Computed values

Formula  Symmetry  Case  Functional  Remark  Result
gas-phase reaction ZnH2 + H2O → ZnH(OH) + H2  -  -  transition-state theory on r2SCAN-D4//PBE0-D3(BJ)  not checked against measurements; the barrier from the reactants' complex may be much higher  log10 of the rate per molecule in s⁻¹ under 100 Pa of the co-reactant (200 °C) -1.6; log10 of the rate per molecule in s⁻¹ under 100 Pa of the co-reactant (300 °C) -0.5; log10 of the rate per molecule in s⁻¹ under 100 Pa of the co-reactant (400 °C) 0.2
perovskite SrTiO3/SrHfO3 (111) superlattice  -  alternating layers 1 and 3 cation planes thick, mechanically free  r2SCAN+rVV10  not checked against measurements  energy relative to 0.25 perovskite SrTiO3 + 0.75 perovskite SrHfO3 54.0 meV per formula unit
gas-phase ion-pair dissociation e⁻ + TaO2Cl → TaO2⁺ + Cl⁻ + e⁻  -  -  B2GP-PLYP-D3(BJ)//ωB97X-D3(BJ)  not checked against measurements  thermochemical threshold energy at 0 K 9.61 eV
surface-bound Mo[N(CH3)2]4 on Mo3Si(110) with silicon termination  -  -  rev-vdW-DF2  this method missed its lab check on binding energies; an adsorbed state has a lower form, perhaps behind a barrier  harmonic free energy of adsorption at 10 Pa (200 °C) 0.16 eV; harmonic free energy of adsorption at 10 Pa (300 °C) 0.44 eV; harmonic free energy of adsorption at 10 Pa (400 °C) 0.71 eV
clean Si(001)-2×1, strained by −3.0% in its plane  -  reaction SiHCl3(g) → SiHCl2* + Cl* (dissociative adsorption; the two halves go to the two atoms of one dimer) at whichever two nearby dimer atoms give the lowest path (bare Si and bare Si), 2.22 nm² cell  r2SCAN+rVV10  -  Si-Si distance at the transition state (a bond that the reaction forms) 2.98 Å; Cl-Si distance at the transition state (a bond that the reaction forms) 2.38 Å; Si-Cl distance at the transition state (a bond that the reaction breaks) 2.17 Å; lower bound on the transition state's imaginary frequency 89 cm-1
gas-phase electron-impact dissociative ionization e + Al2Cl6 → AlCl3⁺ + AlCl3 + 2e  -  -  r2SCAN-D4//ωB97X-D3(BJ)  not checked against measurements  thermochemical threshold energy at 0 K 12.48 eV
substoichiometric polar Pca2_1 Hf0.25Zr0.75O2 with uncompensated oxygen vacancies occupying 6.25% of the O sublattice  -  unstressed, one Zr24Hf8O60 special quasi-random structure, single-domain, long axis labelled 1, positive 3 along the polarization relative to the fluorite parent phase  HSE06 hybrid DFT  not checked against measurements  elastic constant C44 88 GPa; elastic constant C55 85 GPa; elastic constant C66 124 GPa
gaseous Al(NEt2)3  -  name: tris(diethylamido)aluminium  ωB97X-D3(BJ)  -  Al-N distance (center to ligand) 1.784 Å; smallest N-Al-N angle 116 degrees; largest N-Al-N angle 126 degrees
neutral As atom interacting with a neutral Sb atom in vacuum  -  lowest-energy electronic solution found, vs. two non-interacting atoms  scalar-relativistic MP2  not checked against measurements  interaction energy (0.8 Å apart) 502.8 eV; interaction energy (0.9 Å apart) 305.9 eV; interaction energy (1 Å apart) 189.0 eV; interaction energy (1.1 Å apart) 119.6 eV; interaction energy (1.2 Å apart) 77.04 eV; interaction energy (1.3 Å apart) 49.92 eV
gas-phase dissociative ionization e⁻ + InMe3(OH2) → InMe3⁺ + H2O + 2 e⁻  -  -  CCSD(T)//ωB97X-D3(BJ)  not checked against measurements  thermochemical threshold energy at 0 K 8.48 eV
CdSe  P63mc  slip by 1/3[-12-10] on (10-10), between atomic planes 2.51 Å apart  PBEsol on r2SCAN geometries  not checked against measurements  unstable stacking fault energy (also relaxed sideways) 465 mJ/m²
H interstitial near SiO2 on polar-face 4H-SiC  -  7.0 Å into the 4H-SiC from interface 2, the C face, (000-1), of 4H-SiC against SiO2, bonded to 1 C + 1 Si at charge +1, bonded to 4 Si at charge -1  HSE06 hybrid DFT  one site in one model  net spin moment (charge state -1) 0.00 μB; length of the H atom's shortest bond, to Si (charge state -1) 1.788 Å; intrinsic atomic orbital (IAO) charge of the H atom (charge state -1) -0.31 e
(2×2)-O/Ru(0001) (0.25 ML, hcp hollow)  -  surface O atom (bonded to 3 Ru, and to Ta of the adsorbate; 0.1 Å above the adsorbate-free surface's top heavy atom) beside intact adsorbed TaF5, surface coverage 0.99 nm⁻²  r2SCAN on r2SCAN+rVV10 geometries  -  Bader charge of O (ground state) -1.09 e; Bader charge of O (with the core hole, counting its charge) -0.75 e
non-crystalline In–Ga–Zn oxide with [In]:[Ga]:[Zn] = 2:1:2  -  O atom (neighbours Zn at 2.01 Å (which has 4 O), Zn at 2.03 Å (4 O), In at 2.14 Å (5 O), In at 2.31 Å (4 O); 2.43 Å from the defect) at an O vacancy (charge 0; the missing O was bonded to 3 In and 1 Ga; nearest metals Ga at 1.6 Å, In at 1.9 Å, In at 2.4 Å, In at 2.4 Å and Ga at 3.5 Å)  HSE06 on r2SCAN geometries  such values missed their lab check; a learned potential made the glass  quadrupole coupling C_Q of ¹⁷O -3.30 MHz; field-gradient asymmetry η 0.27
gaseous TaCl2Br3⁺  -  doublet, rearranged, cation of: tribromodichlorotantalum  ωB97X-D3(BJ)  -  zero-point energy 0.150 eV; lowest harmonic wavenumber 6 cm-1; highest harmonic wavenumber 457 cm-1
elementary step Si2H6* → SiH3SiH2* + H* on (CH3)3CN-covered Mo(110) with 2.9 preadsorbed (CH3)3CN per nm²  -  1.75 nm² of surface per periodic cell  r2SCAN+rVV10//rev-vdW-DF2  the same calculation in rev-vdW-DF2 missed its lab check on clean surfaces' barriers; it may split as it lands; the saddle is mainly another motion than the bond's breaking  activation barrier from the adsorbed reactant 0.23 eV
monoclinic IGZO  P2/m  Zn-site Al next to an In vacancy, Ga and Zn ordered in rows, charge -1, spin 1/2, on the In site with 6 O at a mean 2.19 Å, about Cs symmetry, nucleus: O with 1 Zn at 2.02 Å and 2 In at 2.22 to 2.23 Å, with the most spin  HSE06 hybrid DFT  -  net p spin on the atom (in its PAW sphere) 0.725 electrons
CHCCCH2CHC adsorbate on Ir(111)  -  -  optB88-vdW//rev-vdW-DF2  the same calculation in rev-vdW-DF2 missed its lab check  formation energy (against CH4(g) and H2(g)) 5.90 eV
gas-phase dissociation PhNHMe⁺ → C6H6N⁺ (SMILES [NH]c1ccccc1) + CH3  -  parent molecule: N-methylaniline  ωB97M-V//ωB97X-D3(BJ)  not checked against measurements  dissociation energy at 0 K 3.76 eV
reaction WBr5* + SiCl3* → WBr4* + SiBrCl3* on the Si-terminated tetragonal WSi2(112) surface  -  -  r2SCAN+rVV10//rev-vdW-DF2  this method puts whole depositions too far uphill; the surface itself rearranges  reaction energy (each species adsorbed separately) 1.29 eV
the gas-phase dissociation Mn(MeCp)(CO)3⁻ → Mn(CO)3 + MeCp⁻  -  -  ωB97M-V//ωB97X-D3(BJ)  not checked against measurements; the double hybrid and the other functionals disagree; a structure keeps a stray imaginary mode; the ion is at best metastable; a dipole-bound anion wouldn't show in this basis  dissociation energy at 0 K 2.88 eV
one Al atom on free-standing monolayer 1T-TiS2 with one S vacancy in the upper face  -  -  rev-vdW-DF2 on r2SCAN+rVV10 geometries  not checked against measurements  barrier to pass through the sheet from where it lands (from above) 1.41 eV; barrier to pass through the sheet from where it lands (from below) 1.47 eV
t-Hf0.5Zr0.5O2:Ba (P42/nmc) with 3.12% Ba on the cation sublattice and 1.56% charge-compensating V_O on the O sublattice  -  coherent with the (001) plane of the polar phase at -1% biaxial strain, in its own most stable orientation, one SQS supercell (Zr16Hf15BaO63)  r2SCAN+rVV10  the tetragonal cell is distorted, and is tetragonal only on average  effective coordination number of O 3.3; mean bond length of O 2.142 Å
4H-silicon carbide  -  C-site O next to F in an interstitial position, 4H polytype, charge 0, spin 1/2, on the quasi-cubic site of C, about Cs symmetry, nucleus: Si with 4 C at 1.88 to 1.89 Å, 5.0 Å from the atom with the most spin, mean of 2 alike  PBEsol on HSE06 geometries  the isotropic part lacks core polarization  isotropic ²⁹Si hyperfine coupling a -22.6 MHz; axial ²⁹Si hyperfine coupling b (A∥ = a + 2b) -0.61 MHz